Compound  Symmetry  System  Functional  Remark  Isotropic ⁹¹Zr hyperfine coupling a [MHz]
monoclinic ZrO2  P21/c, no. 14  Zr-site Al (AlZr), charge 0, spin 1/2, about C1 symmetry, nucleus: Zr with 7 O at 2.05 to 2.32 Å, 2.32 Å from the atom with the most spin  r²SCAN on HSE06 geometries  a lower, rearranged state exists; the isotropic part is numerically unsure by about 3 MHz; the isotropic part lacks core polarization; in a test radical the isotropic part was over 25% off the all-electron value  8.41